r2SCAN (Freysoldt) gives threefold vacancy beside La in HfO2 at Δμ(O) = −3.8 eV (remark: Fermi level 2 eV below the conduction edge) a formation energy E_f of 3.00 eV.